Computed values

Compound & Space group & Functional & Density of states within about 0.4 eV of the Fermi level [states/eV per atom] & Spin polarisation near the Fermi level [%] & Largest spin moment on one atom [μB] & Energy of mixing from LaRuCo2 and LaFeCo2 in the R-3m structure [meV/atom] \\
\hline
La$_{3}$Fe$_{2}$RuCo$_{6}$ & C2/m, monoclinic & HSE12 & 0.472 & -19.78 & 3.176 & -0.139 \\